Simulation summary

Within PBE, ordered Al0.75In0.25As (space group #215) (-0.5% uniaxial strain along [110]) (remark: without LO-TO splitting) is found to have a highest Γ-point phonon frequency of 353 1/cm.

ordered AlSe0.5S0.5 (space group #160) was studied in PET-OMat-S+D3(BJ) (machine-learned potential) (remark: without LO-TO splitting), where its highest Γ-point phonon frequency equals 473 1/cm.

CaAl2 (space group #139) was studied in PBEsol (remark: without LO-TO splitting), where its highest Γ-point phonon frequency equals 267 1/cm.

Within LDA, ordered Cd0.5Hg0.5S (space group #156) (+0.75% biaxial strain in the (0001) plane) (remark: without LO-TO splitting) is found to have a highest Γ-point phonon frequency of 306 1/cm.

Cs2CuAlBr6 (space group #225) was studied in r²SCAN (remark: without LO-TO splitting), where its highest Γ-point phonon frequency equals 244 1/cm.

Within PBEsol, BaAl2ZrO6 (space group #123) (remark: without LO-TO splitting) is found to have a highest Γ-point phonon frequency of 860 1/cm.

Within PET-MAD-S 1.6 (machine-learned potential), RuBi2 (space group #58) (remark: without LO-TO splitting) is found to have a highest Γ-point phonon frequency of 209 1/cm.

Within revPBE, ordered Sn0.5Ge0.5Se (space group #8) (remark: without LO-TO splitting) is found to have a highest Γ-point phonon frequency of 177 1/cm.

Within PBEsol, ordered Ga0.75Al0.25P (space group #156) (+2% uniaxial strain along [0001]) (remark: without LO-TO splitting) is found to have a highest Γ-point phonon frequency of 431 1/cm.

Within LDA, AlGaS3 (space group #155) (remark: without LO-TO splitting) is found to have a highest Γ-point phonon frequency of 413 1/cm.

InAlN2 (space group P3m1) (+1.5% uniaxial strain along [1-100]) was studied in PBEsol (remark: without LO-TO splitting), where its highest Γ-point phonon frequency equals 702 1/cm.

Within SevenNet-l3i5 (machine-learned potential), TiSiN2O (space group #9) (remark: without LO-TO splitting) is found to have a highest Γ-point phonon frequency of 932 1/cm.